First-principles data

YFeO3 in R3c by DFT-r2SCAN → modulus of rigidity 68 GPa, E 178 GPa
Cu3MgGe2O8 in P43212 by r2SCAN+U → magnetic moment per atom 0.04 μB/atom
Mn5Co2Al (001) in Pmn21 by DFT-r2SCAN → specific surface energy 2.05 J/m²
CaMg3Zn2P4 (01-12) in P-3m1 by DFT-r2SCAN → ionization potential 4.18 eV
Ir5In in P2/m, spin polarization neglected by DFT-r2SCAN → ρ 19.85 g/cm3, E_coh per atom 6.30 eV per atom, DOS at E_F 0.875 per eV per atom
LaNdMn2As2Te2 in P21/m by the RPA on the spins' coupling (on r2SCAN+U's orbitals) → RPA energy gain of ferromagnetic over antiparallel alignment -266 meV per magnetic atom
Hf2VN4 in C2/m by DFT-r2SCAN → volume 12.6 Å³/atom
Cu4WSe5 in P3 by r2SCAN+rVV10 → magnetic moment per atom 0.00 μB/atom
Cr3Mn2 (110) in P-421m by r2SCAN+rVV10 → work function φ 4.34 eV
rhombohedral arsenic triiodide in R-3 by diffusion Monte Carlo on cohesion (with LDA's fixed nodes, against r2SCAN) → diffusion Monte Carlo correction to the cohesive energy 0.00 eV per atom
GeBPO5 in P21/c by r2SCAN+rVV10 → ρ 3.47 g/cm3, energy relative to competing phases 65 meV per atom, E_coh per atom 5.70 eV per atom
Bi3SbTe6 in C2/m by HSE06+D3 → calculated direct band gap 0.51 eV, ρ 7.87 g/cm3
LaAgFe2O6 in R32 by DFT-r2SCAN → E_f -1.81 eV per atom
Ca4Nd4Cu3Al2O16 in I4/mmm by DFT-r2SCAN (remark: 4f moments left out) → largest local moment 0.49 Bohr magnetons, J_s 0.00 T, energy gain of the FM state over the most stable alternative spin configuration -57 meV per magnetic atom
SrZnO in C2/m by DFT-r2SCAN → magnetic moment per atom 0.00 μB/atom
WCu3 in P1 by DFT-r2SCAN → magnetic moment per atom 0.00 μB/atom